First-principles data

Calculations on the oxygen recoil atom in Al2O3 (corundum structure, bonded to 4 Al, 190-atom cell at 0 K, kicked along [0.96 -1 0.04 0.74], 29° from pointing at a bonded neighbour, on a line that passes 0.8 Å from the O atom 2.6 Å ahead) with r2SCAN molecular dynamics (remark: this method missed its lab check in oxides; from the kinematics of one head-on collision with a free atom) yield a minimum incident Xe ion energy to transfer the threshold displacement energy (any surviving defect) of 116 eV and a minimum incident electron energy to transfer the threshold displacement energy (any surviving defect) of 260 keV. With rev-vdW-DF2, we obtain for F–H bond cleavage in adsorbed HF, leaving F* and H*, on tetragonal WSi2(112) with Si termination a F-H separation at the saddle point for the dissociating bond of 1.14 Å, an imaginary frequency of the transition state (magnitude, rigid slab) of 646 1/cm, a net charge on the adsorbate at the saddle point (Bader partitioning) of -0.38 e and a zero-point energy contribution to the forward activation barrier of -0.12 eV. With LAK on r2SCAN geometries, we obtain for an O atom (bonded to 2 In and 2 Zn; 3.79 Å from the defect) at interstitial H (charge -1; as H on metal; nearest metals Zn at 1.7 Å, In at 1.8 Å, Zn at 2.8 Å, In at 2.8 Å and Ga at 2.9 Å) in InGaZnO4 in the amorphous state (remark: such values missed their lab check; a learned potential made the glass; usually not the lowest form at this charge) a ¹⁷O quadrupole coupling C_Q (eQV_zz/h) of 3.50 MHz. Calculations on CoSi2 [Fm-3m] (fluorite-type structure, under a constant hydrostatic tension of 2 GPa) with r²SCAN yield a lattice constant a of 5.331 Å. As measured, CoSi2 (C1, Fm-3m) at ambient pressure has a = 5.35 Å. Calculations on MoO2Cl2 adsorbed on (112)-oriented, Si-terminated tetragonal MoSi2 after prior adsorption of 7.3 O atoms/nm² (1.24 nm² cell) with optB88-vdW//rev-vdW-DF2 (remark: the same calculation in rev-vdW-DF2 missed its lab check on clean surfaces; the surface itself rearranges; an adsorbed state may be short-lived; it may split as it lands; the layer has a lower arrangement that the search missed; may include a further rebuilding of the surface) yield an adsorption energy E_ads (negative = bound) of -3.48 eV. Calculations on Al(CH3CH(CH2)CH3)Br2 on the Al-terminated γ-TiAl(110) surface with detailed balance with unit sticking on RPBE//rev-vdW-DF2 (remark: the same calculation in rev-vdW-DF2 missed its lab check on binding energies) yield a log10 of the desorption rate constant in s⁻¹ at 200 °C of 10.0, a log10 of the desorption rate constant in s⁻¹ at 300 °C of 11.3 and a log10 of the desorption rate constant in s⁻¹ at 400 °C of 12.3. Calculations on Mo(HF)N* on the Mo/N-terminated β-Mo2N(001) surface with optB88-vdW//rev-vdW-DF2 (remark: the same calculation in rev-vdW-DF2 missed its lab check; some starts fell apart, so it may be short-lived) yield an E_form using solid Mo and HF, NH3 and H2 gases as references of 0.45 eV. With harmonic transition-state theory on RPBE//rev-vdW-DF2, we obtain for Al(CH3CH(CH2)CH3)2(acac)* → Al(CH3CH(CH2)CH3)(acac)* + CH3CH(CH2)CH3* on the Al/Rh-terminated RhAl(110) surface (acac: acetylacetonate) (remark: only an estimate, as no saddle converged; the reactant is unbound in this method, so this means little) a log10(kf/s⁻¹) at 200 °C of 5.6, a log10(kf/s⁻¹) at 300 °C of 6.8 and a log10(kf/s⁻¹) at 400 °C of 7.6. Calculations on SiHF3* → SiF3* + H* on the Si-terminated C54-TiSi2(111) surface with harmonic transition-state theory on optB88-vdW//rev-vdW-DF2 (remark: the same calculation in rev-vdW-DF2 missed its lab check on barriers; DFT didn't follow the whole path) yield a lg(k_rev/s⁻¹) at 300 °C, site-normalised, unit coverages of 5.2 and a log10 of the fraction of gas-phase collisions with the surface that lead to reaction at 300 °C of -4.6. Calculations on gas-phase GeH2(OH)⁺ production via e⁻ + GeH2(OH)2 → GeH2(OH)⁺ + OH + 2e⁻ with CCSD(T)//ωB97X-D3(BJ) (remark: not checked against measurements) yield a reaction threshold energy from thermochemistry at 0 K of 12.02 eV. With r2SCAN ΔSCF, we obtain for Al_Ga–O_i in beta-Ga2O3 (charge 0, on the Ga site with 6 O at 1.94 to 2.07 Å and the O site with 3 Ga at 1.84 to 1.94 Å, atom: Al with 6 O at 1.84 to 2.02 Å, part of the defect) (remark: such values missed their lab check, which had only other elements) an Al 2p BE shift referenced to the aluminum-on-gallium defect with charge 0 of 0.00 eV, an Al 2p BE shift due to initial-state effects, relative to the Al-on-Ga defect at q = 0 of 0.02 eV and a core-hole screening contribution to the Al 2p binding-energy shift with respect to substitutional Al_Ga with charge 0 of -0.02 eV. With ωB97M-V//PBE0-D3(BJ), we obtain for the gas-phase reaction Ti(NMe2)(OMe)3 → TiH(OMe)3 + MeN=CH2 (remark: not checked against measurements) a one-step activation enthalpy at 298 K of 184.6 kJ/mol, a Gibbs activation energy of the one-step reaction at 298 K and 1 bar of 190 kJ/mol, a Gibbs activation energy of the one-step reaction at 500 K and 1 bar of 192 kJ/mol and a Gibbs activation energy of the one-step reaction at 700 K and 1 bar of 193 kJ/mol.